Calculated properties

GGA-PBEsol run on c-diindium trioxide, boron dopant on an indium site (B_In), boron shifted to an interstitial-like position next to the vacated C2 indium site, uncharged defect finished: shortest B–O distance among the neighbors of B and of its initial site = 1.40 Å, longitudinal spring constant between boron and its nearest oxygen atom among the neighbors of its relaxed and initial positions = 18.7 eV/Å², interatomic distance from B to each of its 2nd to 3rd nearest O among the neighbours of B and of its original site = 1.42 Å, B–O stretching force constant for the 2nd to 3rd nearest O atoms among the neighbors of B and of its initial site = 16.4 eV/Å², B–O distance (4th nearest O among the neighbors of B and of its original site) = 3.07 Å, B–O bond-stretching force constant (4th closest O atom among the neighbours of B and of its original site) = -0.7 eV/Å²
GGA-PBEsol run on monoclinic zirconium(IV) oxide, boron dopant on a zirconium site (B_Zr), q = -1, B displaced from the lattice site on relaxation, similar to a vacancy–interstitial complex finished: B–O distance (6th nearest O among the neighbors of B and of its original site) = 3.25 Å, B–O bond-stretching force constant (6th closest O atom among the neighbours of B and of its original site) = -0.8 eV/Å², B–O distance (7th to 8th nearest O among the neighbors of B and of its initial site) = 3.31 Å, B–O bond-stretching force constant (7th to 8th closest O atoms among the neighbours of B and of its original site) = -0.6 eV/Å²
HSE run on wurtzite beryllium monoxide (P6_3mc), boron dopant on a beryllium site (B_Be), charge state -1, B relaxed off-center finished: B–O distance (4th nearest O among the neighbors of B and of its original site) = 2.66 Å, B–O bond-stretching force constant (4th closest O atom among the neighbours of B and of its original site) = -1.0 eV/Å²
HSE run on β-Ga2O3 (C2/m), B on Ga's site, tetrahedral Ga site, neutral, B relaxed off the site finished: shortest B–O distance among the neighbors of B and of its initial site = 1.39 Å, longitudinal spring constant between boron and its nearest oxygen atom among the neighbors of its relaxed and initial positions = 21.6 eV/Å², interatomic distance from B to each of its 2nd to 3rd nearest O among the neighbours of B and of its original site = 1.42 Å, B–O stretching force constant for the 2nd to 3rd nearest O atoms among the neighbors of B and of its initial site = 16.9 eV/Å², B–O distance (4th nearest O among the neighbors of B and of its original site) = 2.54 Å, B–O bond-stretching force constant (4th closest O atom among the neighbours of B and of its original site) = -2.9 eV/Å²